Calculated properties

[a mean-field microkinetic model on RPBE//rev-vdW-DF2 (worse than guessing on published processes)] thermal ALD of CoSi2 on Co/Si-terminated CoSi2(110) from Co(Me-amd)2, then SiH3N(CH3)2, doses: 10 Pa for 2 s then 100 Pa for 10 s, with 5 s purges, Me-amd: N,N'-dimethylacetamidinate (remark: this model missed its lab check; the model has no sink for the precursor's carbon, so any that stays limits growth; no growth of CoSi2, with solid Si3N4 favoured; that may be false, as this functional puts deposition too far uphill; not yet steady): net areal density of Co atoms added per cycle at 100 °C = 0.045 atoms/nm², net areal density of Si atoms added per cycle at 100 °C = 0.091 atoms/nm²
[PBEsol] bare Al(111) surface, band of the rock of CH3 bonded to Si (the 3rd highest in wavenumber of 3 such; one mode per cell) at the reacting site after the step SiMe3(NMe2) → SiMe3* + NMe2*, 1.1 nm² supercell (remark: not checked against measurements; the product may have lower forms): IR intensity per cell with the field normal to the surface = 0.0 km/mol
[r2SCAN on HSE06 geometries] baddeleyite-type HfO2, Sn_Hf–Y_Hf, charge 0, spin 1/2, about C1 symmetry, nucleus: O with 1 Sn at 2.01 Å, 1 Hf at 2.10 Å, 1 O at 2.23 Å and 1 Y at 2.39 Å, 2.23 Å from the atom with the most spin: ¹⁷O NQCC = 6.06 MHz, site spin magnetisation (Voronoi-cell integration) = 0.347 electrons
[RPBE on rescaled r2SCAN geometries] cubic AuAl2 [Fm-3m], suspended 1.07 nm diameter [110]-oriented nanowire, 21 atoms/cell, cell formula Al14Au7 (remark: not checked against measurements; partly reconstructed from the ideal cut): formation energy per atom relative to the parent bulk crystal at 0 K = 0.482 eV/atom, (E − E_bulk)/A at 0 K (A the nominal surface area) = 1.11 J m⁻²
[r2SCAN] cubic In2O3, Be_In, charge -1, C1 symmetry, local vibrational mode: the 2nd highest of 3 found about its light atoms (remark: its lab check passed, but had no case like this): vibrational frequency in the harmonic approximation = 726 1/cm, ω_harm (¹⁶O→¹⁸O, one O at 1.62 Å from defect Be) = 719 1/cm
[one-shot HSE06 on r2SCAN+rVV10 orbitals and geometries] freestanding Hf0.5Zr0.5O2 membrane with (111) faces and 6 cation layers, derived from the monoclinic P21/c polymorph, Hf and Zr in alternate planes, bare, 2 Y on Hf sites and 1 O vacancy per 49 Å² cell, dopants in the second cation layer (remark: not checked against measurements): energy of solution of cubic bixbyite Y2O3 with formation of monoclinic HfO2 = 0.060 eV per Y
[HISS] interfacial As-vacancy–2F complex at the Al2O3/GaAs(001) interface with As termination, distance from interface 1 0.7 Å, within GaAs, upper (001) face ending in As and adjoining Al2O3 (remark: one site in one model; the defect moves or rebonds away from this site; includes a wider rearrangement of the stack; not checked against measurements): total binding energy with respect to 2 isolated F atoms (positive = stable), with the charge state held at +1 = 13.17 eV, total binding energy with respect to 2 isolated F atoms (positive = stable), with the charge state held at 0 = 12.04 eV, binding energy relative to 2 free F atoms (positive if bound), Fermi level at the VBM of GaAs = 13.17 eV
[r2SCAN + Landauer transport] Si impurity in a Σ7 [-111](321) symmetric tilt boundary of FCC Cu, substitutional (Cu replaced), solute loading 4.18 atoms per nm² (remark: this method missed its lab check on pure metals' clean boundaries; may not be converged): Δγ_GB (specific resistance change from the clean GB) = 0.186 fΩ m², areal resistance = 0.342 fΩ m², mean reflection coefficient for electrons = 28.1 %, Landauer G/A = 0.8212 ×10¹⁵ S/m²
[optB88-vdW//rev-vdW-DF2] reaction AlH2(N(CH3)2)* → AlH(N(CH3)2)* + H* on Al/Cu-terminated θ-CuAl2(101) (remark: the same calculation in rev-vdW-DF2 missed its lab check): transition-state energy relative to the adsorbed reactant = 0.44 eV, transition-state energy referenced to the vapor-phase reactant = -1.56 eV
[rev-vdW-DF2] H/Si0.5Ge0.5(100)-(2×1) with two H per dimer (one on each atom), band of the antisymmetric deformation of CH3 bonded to N (the lower in wavenumber of 2 such; 2 modes per cell) at the reacting site after the step Si-H* + Hf(NEtMe)4 → Si-Hf(NEtMe)3* + HNEtMe, 1.2 nm² supercell (remark: not checked against measurements; one random arrangement of the alloy; the product may have lower forms): IR intensity per cell with the field normal to the surface = 3.1 km/mol
[ωB97M-V//ωB97X-D3(BJ)] gas-phase dissociation MgCp(NEt2)⁻ → Mg(NEt2) + Cp⁻ (remark: not checked against measurements; the ion is at best metastable): D(0 K) = 1.71 eV
[r2SCAN] Hf [P63/mmc], Ni migration by the vacancy mechanism, on Hf's site, paired with a vacancy of Hf: magnetic moment of Ni at the transition state = 0 Bohr magnetons, relaxation volume at the saddle point = -16.1 Å3, shortest Ni-Hf interatomic distance at the saddle point = 2.48 Å